Simulation summary

compound  space group  method  enthalpy of formation [eV/atom]
SnZnCuAgTe4  I-4  r²SCAN  -0.27
Zn2Ni6B  Fm-3m  r²SCAN+rVV10  -0.20
ScAgSeS  R3m  r²SCAN+rVV10  -1.35
Sm3GaO6  Cmc21  HSE06  -3.21
Ru3Ta  P-6m2  revTPSS  0.05
Pd15P2  R-3  r²SCAN+rVV10  -0.27
SnHgTl2Te4  I-42m  r²SCANh  -0.33
Au2PtSc8  C2/m  r²SCAN  -0.65
Nb3Ge2  P4/mbm  r²SCAN  -0.50
RhGeTe4  C2/m  r²SCAN+D4  -0.23
Tm2CaO4  Cmcm  r²SCAN  -3.72
CdSr35Ba18O54  P1  r²SCAN  -2.85